Compound; Space group; System; Functional; Remark; net spin magnetization integrated over the cell [Bohr magnetons]; Highest spin moment of any atom [Bohr magnetons]
Li₂ZrN₂; P-3m1; neutral Zr vacancy (V_{Zr}), 45-site supercell; DFT (PBEsol); doubtful: the moment doesn't fit the electron count, so bands are partly filled on this k-mesh; 2.132; 0.322
InGaSe₂; P-3m1; Zn-on-Ga substitution (Zn_{Ga}), -1.2% (0001) epitaxial strain, dopant fraction 1/8; DFT (LDA); doubtful; 0.000; 0.000
Ga₅AlAs₅Sb; P3m1; Ge-on-As substitution (Ge_{As}) (site 1 of 5), x_Ge = 20%; B3LYP; doubtful; 0.250; 0.071
C; Fd-3m; B on a lattice site (B_{C}), 1/32 substitution; WC; doubtful; 0.136; 0.005
Ge₃Si₃N₈; C2; Sb-on-Ge substitution (Sb_{Ge}) (site 1 of 2), 1/6 substitution; DFT (LDA); doubtful; 0.108; 0.026
In₂Ga₂Se₃Te; P3m1; neutral Ga vacancy (V_{Ga}) (site 2 of 2), -3% biaxial epitaxial strain on (0001) (ordered-phase indexing), 32-atom simulation cell; PBE+D3(BJ); doubtful; 0.087; 0.012
Mg₂GeHfO₆; R3; Al-on-Hf substitution (Al_{Hf}), 1/4 substitution; DFT (PBEsol); -; 1; 0.116
MoWSe₄; P-3m1; Sb-on-Se substitution (Sb_{Se}) (site 2 of 4), 1/24 substitution; DFT (r2SCAN); doubtful; 0.231; 0.037
YScSiO₅; C2; neutral native Y interstitial (Yᵢ), 32-site supercell; r2SCAN+rVV10; -; 1; 0.377
spinel CdCr2O4; Fd-3m; Al substituting for Cd, 1 in 4; DFT (PBEsol); doubtful: the moment doesn't fit the electron count, so bands are partly filled on this k-mesh; 23.81; 2.823
In3Ga2AlN6; Cm; C substituting for N (next to 3 Ga and 1 In), 1 in 18; DFT (PBE); doubtful: the moment doesn't fit the electron count, so bands are partly filled on this k-mesh; 0.858; 0.239
InGaS₃; R32; Zn-on-Ga substitution (Zn_{Ga}), 1/6 substitution; DFT (LDA); doubtful; 0.000; 0.000
InOBr; Pmmn; S-on-Br substitution (S_{Br}), x_S = 12.5%; r2SCAN+D3(BJ); -; 1.001; 0.545
ScInN₂; P3m1; neutral In vacancy (V_{In}) (site 2 of 3), 36-site supercell; DFT (r2SCAN); doubtful: the moment doesn't fit the electron count, so bands are partly filled on this k-mesh; 1.224; 0.111
24R-SiC; -; In-on-Si substitution (In_{Si}) (site 7 of 8), x_In = 12.5%; RPBE; doubtful; 0.217; 0.190
Se; P3₁21; Cl on a lattice site (Cl_{Se}), x_Cl = 3.7%; DFT (LDA); doubtful; 0.000; 0.000
FeNbO₄; F222; Ni-on-Fe substitution (Ni_{Fe}), 1/6 substitution; PBE+U; -; 2; 4.130
SnSSe; P3m1; P-on-Se substitution (P_{Se}) (site 2 of 3), 1/12 substitution; PBE+D3(BJ); doubtful: the moment doesn't fit the electron count, so bands are partly filled on this k-mesh; 0.778; 0.096
MgGeO₃; Cm; Ga-on-Ge substitution (Ga_{Ge}) (6-fold site), x_Ga = 16.7%; BLYP+D3(BJ); doubtful: the moment doesn't fit the electron count, so bands are partly filled on this k-mesh; 0.658; 0.320
B1 InN; -; neutral In vacancy (V_{In}), 32-site supercell; DFT (r2SCAN); doubtful; 3; 0.225
TiGeO₄; C2/c; Nb-on-Ti substitution (Nb_{Ti}), 1/4 substitution; DFT (r2SCAN); -; 1.001; 0.387
hexagonal WSi₂; P6₂22; Mn-on-W substitution (Mn_{W}), 1/9 substitution; DFT (r2SCAN); doubtful: the moment doesn't fit the electron count, so bands are partly filled on this k-mesh; 1.444; 1.924
Sn₂SiGe₃; P3m1; neutral Sn vacancy (V_{Sn}) (site 1 of 4), 36-site supercell; WC; doubtful; 0.203; 0.036
ScCu₂GaO₄; P-3m1; Cd-on-Ga substitution (Cd_{Ga}), 1/4 substitution; r2SCAN+D3(BJ); -; 1; 0.115